compound  symmetry  case  method  remark  ΔE relative to the R3 ordered structure (100% unlike pairs) [meV atom⁻¹]
ZrPbAl$_{2}$O$_{6}$  R3  R3-type order, 50% pairs of dissimilar atoms  PBEsol  -  58.44
LiSc2BiO6  R3  R3 order with 12% unlike pairs  HSE06  -  69.31
InScNa$_{2}$Cl$_{6}$  R3  R3-type order, 50% pairs of dissimilar atoms  MS1  doubtful: it includes the strain energy of another functional's geometry  -4.035
WScMg$_{2}$O$_{6}$  R3  R3-type order, 12% pairs of dissimilar atoms  revTPSS  doubtful: it includes the strain energy of another functional's geometry  162.2
YMg$_{2}$AsO$_{6}$  R3  R3-type order, 23% pairs of dissimilar atoms  HSE06  -  6.304
In$_{2}$YKCl$_{6}$  R3  R3-type order, 40% pairs of dissimilar atoms  optB86b-vdW  doubtful: it includes the strain energy of another functional's geometry  6.075
RhCo$_{2}$PdO$_{6}$  R3  R3-type order, 25% pairs of dissimilar atoms  CHGNet 0.3.0 (machine-learned potential)  -  -7.847
SnAl$_{2}$ZnO$_{6}$  R3  R3-type order, 23% pairs of dissimilar atoms  PBEsol  -  34.89
HgMgNa$_{2}$F$_{6}$  R3  R3-type order, 50% pairs of dissimilar atoms  PBEsol  -  3.453
Ta$_{2}$LiNaO$_{6}$  R3  R3-type order, 23% pairs of dissimilar atoms  r2SCAN+D3(BJ)  -  212.4
AlCr$_{2}$YO$_{6}$  R3  R3-type order, 62% pairs of dissimilar atoms  PET-OMat-S+D3(BJ) (machine-learned potential)  not the ground state  1.004